## tetragonal ordered Hf0.5Ti1.5CrIr (I4mm)
optPBE-vdW results
calculated electronic band gap: 0.00 eV

## ZrSnS4 (Pmn21), sheet, 1 layer
r2SCAN+rVV10 results
calculated electronic band gap: 0.65 eV

## orthorhombic IrGe (110) surface (Pnma), 9.0 Å film
HSE06 results
calculated electronic band gap: 0.00 eV
lab value: bulk IrGe (B13, MnP type, Pnma): band gap = 0 eV (a metal, no gap)

## tetragonal Ti5Rh4Pd (101) surface (P4/mmm), 11.5 Å film
SOGGA results
calculated electronic band gap: 0.00 eV

## Ni8Sn2Sb (Immm)
HSE06 results
calculated electronic band gap: 0.00 eV

## Y2CuTe (Cmcm)
WC results
calculated electronic band gap: 0.00 eV

## BaCdOS, (11-20) film, about 8 Å thick (on the ordered crystal's own axes), with Sr for the outermost Ba
HSE06 results
calculated electronic band gap: 3.23 eV

## monoclinic In3GaAl2N6 (100) surface (C2), 14.9 Å film
HSE06 results
calculated electronic band gap: 1.94 eV

## trigonal Mg4Pd2Ag3 (10-10) surface (P-3m1), 15.6 Å film
AM05 results
calculated electronic band gap: 0.00 eV

## tetragonal Ni6Co8AlRu (I4/mmm)
PBEsol results
calculated electronic band gap: 0.00 eV

## tetragonal RbLiSe (100) surface (P4/nmm), 6.8 Å film
PBEsol results
calculated electronic band gap: 1.86 eV

## rhombohedral Ni2AuSn4 (R-3m)
BEEF-vdW results
calculated electronic band gap: 0.00 eV

## orthorhombic WNiSi (001) surface (Pnma), 13.9 Å film
HISS results
calculated electronic band gap: 0.00 eV

## orthorhombic ordered BaSe0.4S0.4Te0.2 (Immm)
LDA results
calculated electronic band gap: 1.67 eV

## orthorhombic In2S3 (Pbam), sheet, 1 layer
LDA results
calculated electronic band gap: 1.91 eV
lab value: bulk In2S3 (β, I41/amd): band gap = 2.0 eV (direct)

## orthorhombic Na2CdBr2Cl2 (Cmmm)
HSE06 results
calculated electronic band gap: 4.22 eV